Simulation summary

ZnCd2SSe2 (Cmc2_1)
functional: DFT-HSE06
cell length a: 12.60 Å
unit-cell edge length b: 7.225 Å
c: 6.765 Å
calculated density: 5.180 g/cm3
mean NN distance: 2.462 Å
shortest interatomic contact: 2.356 Å

CuRhIrSi (F-43m), manganese dopant on a copper site, 1 in 8
functional: DFT-r2SCAN
cell length a: 5.872 Å
average distance from the dopant site to its 8 nearest neighbors: 2.550 Å
change in average atomic volume: 0.642 %

wolframite indium niobate, zinc dopant on a niobium site, 1 in 4
functional: DFT-HSE06
cell length a: 4.815 Å
unit-cell edge length b: 5.832 Å
c: 5.175 Å
average distance from the dopant site to its 6 nearest neighbors: 2.040 Å
change in average atomic volume: 0.826 %

ZnTiN2 (I-42d), C substituting for N, 1 in 16
functional: DFT-HSE06
cell length a: 4.597 Å
c: 9.145 Å
average distance from the dopant site to its 4 nearest neighbors: 2.052 Å
change in average atomic volume: 0.799 %

Ga2Ag2Mg2Ba (R-3m), zinc dopant on a gallium site, 1 in 8
functional: DFT-r2SCAN
cell length a: 4.575 Å
c: 26.98 Å
average distance from the dopant site to its 7 nearest neighbors: 2.783 Å
change in average atomic volume: -0.024 %

SnAu2Ba (P6_3/mmc), germanium dopant on a tin site, 1 in 8
functional: DFT-r2SCAN
cell length a: 4.758 Å
c: 11.29 Å
average distance from the dopant site to its 6 nearest neighbors: 2.747 Å
change in average atomic volume: -0.808 %

NbFePb2O6 (I4/mmm), tin dopant on a lead site, 1 in 6
functional: DFT-PBEsol
remark: not the ground state
cell length a: 5.627 Å
c: 7.947 Å
average distance from the dopant site to its 12 nearest neighbors: 2.804 Å
change in average atomic volume: -0.258 %

ZrCu6Ga6 (Immm), Mn substituting for Cu (site 1 of 2), 8.33% Mn
functional: DFT-r2SCAN
cell length a: 5.116 Å
unit-cell edge length b: 8.321 Å
c: 8.573 Å
average distance from the dopant site to its 10 nearest neighbors: 2.574 Å
change in average atomic volume: 0.981 %